Calculated properties

* trigonal cesium scandium molybdate (P-3m1), +0.5% uniaxial deformation along [1-100]: PBE unit-cell parameter a 5.900 Å, unit cell dimension c 8.383 Å, crystallographic density Dx 3.282 g cm⁻³, average nearest-neighbor distance 1.932 Å, minimum first-shell coordination distance d_min of Sc 2.104 Å, longest Sc–X distance (X = first-shell neighbor) 2.108 Å
* Hf2NbTi3C6 (C2/m), -3.6% biaxial strain in the (001) plane: r2SCAN unit-cell parameter a 15.82 Å, cell parameter along the b axis 3.047 Å, unit cell dimension c 5.527 Å, crystallographic density Dx 8.751 g cm⁻³, average nearest-neighbor distance 2.140 Å, minimum first-shell coordination distance d_min of Ti 2.114 Å
* CsNaPb2I6 (P4/mmm): PBEsol unit-cell parameter a 6.240 Å, unit cell dimension c 12.48 Å, crystallographic density Dx 4.549 g cm⁻³, average nearest-neighbor distance 3.366 Å
* cubic spinel zinc indate: PBEsol unit-cell parameter a 8.934 Å, crystallographic density Dx 6.689 g cm⁻³, average nearest-neighbor distance 2.068 Å, minimum first-shell coordination distance d_min of O 2.022 Å, longest O–X distance (X = first-shell neighbor) 2.184 Å
* rhombohedral BrLuPSn (R3m): rVV10 unit-cell parameter a 3.875 Å, unit cell dimension c 25.89 Å, crystallographic density Dx 5.986 g cm⁻³, average nearest-neighbor distance 2.809 Å, minimum first-shell coordination distance d_min of Br 2.923 Å, longest Br–X distance (X = first-shell neighbor) 2.923 Å
* trigonal CaCd2PSb (P3m1): PBEsol unit-cell parameter a 4.443 Å, unit cell dimension c 7.233 Å, crystallographic density Dx 5.608 g cm⁻³, average nearest-neighbor distance 2.782 Å
* monoclinic AlGaIn2O6 (Cm), ε_biax = +3% in the (100) plane: PBEsol unit-cell parameter a 11.82 Å, cell parameter along the b axis 3.263 Å, unit cell dimension c 6.144 Å, crystallographic density Dx 5.984 g cm⁻³, average nearest-neighbor distance 1.928 Å, minimum first-shell coordination distance d_min of Ga 1.868 Å
* cubic lanthanum aluminate: PBEsol unit-cell parameter a 3.771 Å, crystallographic density Dx 6.622 g cm⁻³, average nearest-neighbor distance 2.042 Å, shortest interatomic distance involving Al 1.886 Å; vs measured: a = 3.791 Å (cubic perovskite); LaAlO3 (rhombohedral perovskite, R-3c): density 6.51 g/cm³
* monoclinic CN3NbTa3 (Cm): r2SCAN unit-cell parameter a 13.19 Å, cell parameter along the b axis 3.200 Å, unit cell dimension c 5.523 Å, crystallographic density Dx 10.80 g cm⁻³, average nearest-neighbor distance 2.010 Å, interaxial angle β in the conventional cell 114.6 degrees
* orthorhombic CHf3N4Zr2 (Immm), ε_biax = +3.6% in the (001) plane: PBEsol unit-cell parameter a 3.325 Å, cell parameter along the b axis 4.699 Å, unit cell dimension c 15.73 Å, crystallographic density Dx 10.62 g cm⁻³, average nearest-neighbor distance 2.283 Å, minimum first-shell coordination distance d_min of Zr 2.299 Å
* rhombohedral CdMgO6Sn2 (R3): PBE unit-cell parameter a 5.455 Å, unit cell dimension c 14.65 Å, crystallographic density Dx 6.205 g cm⁻³, average nearest-neighbor distance 2.094 Å, minimum first-shell coordination distance d_min of Cd 2.232 Å, longest Cd–X distance (X = first-shell neighbor) 2.516 Å
* WMoO6 (P21/m), +3% biaxial strain in the (001) plane: rev-vdW-DF2 unit-cell parameter a 3.956 Å, cell parameter along the b axis 3.850 Å, unit cell dimension c 13.62 Å, crystallographic density Dx 6.020 g cm⁻³, average nearest-neighbor distance 1.794 Å, minimum first-shell coordination distance d_min of O 1.686 Å